Simulation summary

OH-terminated amorphous SiO₂ (4.1 OH nm⁻²), band of the torsion of OH bonded to Si (one mode per cell) at the reacting site before the step O-H* + O-Ru(EtCp)* → (O)2Ru* + EtCpH (earlier: Ru(EtCp)(dmpd) binds at O-H and loses dmpd as Hdmpd; dmpd = 2,4-dimethylpentadienyl), in-plane cell area of 1.5 nm² / GGA-PBEsol (remark: such values missed their lab check in r2SCAN+rVV10; one small patch, and a learned potential made the glass) / harmonic vibrational wavenumber ν̃: 970 cm-1
Si(100)-(2×1), with one H on each dimer atom, band of the skeletal bend at N bonded to two C and Hf (mixed with the skeletal bend at Hf bonded to three N and Si; the 3rd highest in wavenumber of 3 such; 2 modes per cell) at the reacting site after the step Si-H* + Hf(NEt2)4 → Si-Hf(NEt2)3* + HNEt2, 1.2 nm² cell / r²SCAN+rVV10 (remark: the product may have lower forms) / ω_harm (intensity-weighted mean): 387 cm-1 / harmonic wavenumber with deuterium substituted for hydrogen: 338 cm-1
aluminum nitride, Zr_Al–B_Al complex, charge +1, C1 symmetry, local vibrational mode: the 2nd highest of 3 found about its light atoms, mostly of atoms other than the defect's B, in a phonon gap / PBEsol at r²SCAN's lattice (remark: its lab check passed, but had no case like this; the structure may be metastable in r2SCAN; the defect has a further local mode, which wasn't calculated) / ω_harm: 595 cm-1
OH-terminated amorphous InGaZnO₄ (6.9 OH nm⁻²), band of the bend of OH bonded to Ga (mixed with the bend of OH bonded to two Zn; one mode per cell) at the reacting site before the step O-SiH3* + H2O → O-SiH2(OH)* + H2 (earlier: SiH3(NiPr2) binds at O-H and loses NiPr2 as HNiPr2), in-plane cell area of 1.2 nm² / GGA-PBEsol (remark: such values missed their lab check in r2SCAN+rVV10; one small patch, and a learned potential made the glass) / harmonic vibrational wavenumber ν̃: 826 cm-1
p(2×2)-O on Ir(111) at a quarter monolayer in fcc hollows, band of the bend of CH bonded to two C and Ru (the 5th highest in wavenumber of 6 such; 7 modes per cell) at the reacting site after the step Ru(EtCp)2 → C14H17Ru* + H* (Ru(EtCp)2 dissociates at a C-H bond of an ethyl's CH3), in-plane cell area of 1.0 nm² / rev-vdW-DF2 (remark: such values missed their lab check in r2SCAN+rVV10; the product may have lower forms) / ω_harm (intensity-weighted mean): 840 cm-1
hydroxylated monoclinic HfO2(001), with 7.6 bridging OH per nm², band of the antisymmetric Hf-O stretch of OH bonded to two Hf (mixed with the bend of OH bonded to two Hf; symmetric Hf-O stretch of OH bonded to two Hf; 3 modes per cell) at the reacting site before the step O-H* + MoO2Cl2 → O-MoO2Cl* + HCl, 1.1 nm² cell / r²SCAN+rVV10 (remark: such values missed their lab check in r2SCAN+rVV10; less sure, as it couples to atoms that were held) / ω_harm (intensity-weighted mean): 515 cm-1
NH₂/NH-terminated β-Si₃N₄(0001) (6.0 NH₂ nm⁻², 6.0 NH nm⁻²), band of the wag of NH2 bonded to Hf and Si (the 3rd highest in wavenumber of 3 such; one mode per cell) at the reacting site after the step N-HfCl3* + N2H4 → N-HfCl2(NHNH2)* + HCl (earlier: HfCl4 binds at N-H and loses Cl as HCl), in-plane cell area of 1.5 nm² / r²SCAN+rVV10 (remark: such values missed their lab check in r2SCAN+rVV10; the product may have lower forms; less sure, as it couples to atoms that were held) / harmonic vibrational wavenumber ν̃: 751 cm-1 / harmonic wavenumber with deuterium substituted for hydrogen: 577 cm-1